Computed values

We ran r2SCAN+U on MnLi2F4 (space group I4/mmm, no. 139) and found that its magnetic moment is 0.00 μB/atom. When Fe3Cu4K4S8 (space group I222, no. 23) is calculated with DFT (r2SCAN), the magnetic moment is 0.21 μB/atom. We ran DFT (r2SCAN) on NbBe2N3 (space group P-3m1, no. 164) and found that its magnetic moment is 0.00 μB/atom. We ran DFT (PBE) on LiMnVF6 (space group P312) and found that its magnetic moment is 0.33 μB/atom.